Calculated properties

Calculations on MoSrO4 (space group #14) with r2SCAN + spin-orbit coupling yield a valence spin splitting of 0.00 meV, a valence spin splitting coefficient α of 0.00 eV Å, a conduction spin splitting of 0.00 meV and a conduction spin splitting coefficient α of 0.00 eV Å.

With r2SCAN+U, we obtain for LiCaUBr6 (space group P-31c) a net magnetic moment of 0.33 μB per atom.

Calculations on Mg5Ge3 (space group #140) with r²SCAN yield a plasma frequency of 3.36 eV, a rms Fermi velocity of 5.35 ×10⁵ m/s, a resistivity times mean free path of 24.9 ×10⁻¹⁶ Ω m², a lowest plasma frequency of 2.57 eV, a highest plasma frequency of 3.70 eV and a resistivity times mean free path along best axis of 21.0 ×10⁻¹⁶ Ω m².

Calculations on OsTl3K3O8 (space group #12) with HSE06 yield a calculated least direct gap of 1.21 eV.

Calculations on In5Te6 (space group #12) with r2SCAN+rVV10 yield a permittivity at 633 nm (ε1) of 11 and a permittivity at 633 nm (ε2) of 8.5.

With r2SCAN+rVV10 shifted to the HSE06 gap, we obtain for YAgLi2Br6 (space group #5) a refractive index at 589 nm (along c) of 1.93, a refractive index at 589 nm (perpendicular to the bc plane) of 1.94 and a refractive index at 589 nm (along b) of 1.94.

With r²SCAN, we obtain for LaYNi4Ga2 (space group P-6m2) a shear modulus of 36.5 GPa, a Young's modulus of 97.0 GPa, a Poisson ratio of 0.33, a density of 7.23 g/cm³, a hydrostatic bulk modulus of 90.3 GPa and a universal anisotropy index of 1.0.

With r²SCAN, we obtain for Ca3Au8Sn3 (space group C2/m) a states at Fermi level with spin-orbit coupling of 0.37 per eV per atom.

Calculations on Co4TiMg (space group #216) with r²SCAN yield a mean Bader charge (Mg) of 1.58 e, a mean Bader charge (Ti) of 1.30 e and a mean Bader charge (Co) of -0.72 e.

Calculations on GeB2S4 (space group #66) with r²SCAN yield a quadrupole coupling size (B) of 0.056 MHz and a highest NQR line (B) of 0.031 MHz.

With r2SCAN+rVV10, we obtain for AgNd3SiSe7 (space group #173) a formation energy of -1.58 eV per atom.

With r²SCAN, we obtain for In3Ni (space group #63) a nearest neighbours (Ni–In) of 2.70 Å.

Calculations on AgLiCs2F6 (space group #164) with r2SCAN shifted to the HSE06 gap yield a refractive index at 589 nm (across c) of 1.65 and a refractive index at 589 nm (along c) of 1.75.

Calculations on Bi2PdIrO8 (space group P2/m) with r²SCAN yield a plasma frequency of 2.43 eV, a rms Fermi velocity of 3.47 ×10⁵ m/s, a resistivity times mean free path of 31.3 ×10⁻¹⁶ Ω m², a lowest plasma frequency of 1.58 eV, a highest plasma frequency of 3.53 eV and a resistivity times mean free path along best axis of 15.5 ×10⁻¹⁶ Ω m².

With r²SCAN, we obtain for In9Mg2Ca3 (space group #71) an absorption of a small sphere in water (400 to 700 nm) of 10 μm²/μm³ and an absorption of a small sphere in water (700 to 1350 nm) of 4.4 μm²/μm³.

With r2SCAN+U, we obtain for CaCoO3 (space group P21/m) a formation energy of -1.89 eV per atom.